We ran PBE0-D3(BJ) on the gas-phase reaction Ru(iPr-fmd)3 → Ru(iPr-fmd)2 + iPr-fmd (iPr-fmd: N,N'-diisopropylformamidinato) and found that its Ru-N bond length to the leaving ligand in the reactant is 2.092 Å, its Wiberg-Mayer bond order to the leaving group (total) is 0.95, its QTAIM charge of the leaving ligand in the reactant is -0.48 e and its electronic dissociation energy with fragments kept at their geometries in the reactant is 438 kJ mol⁻¹.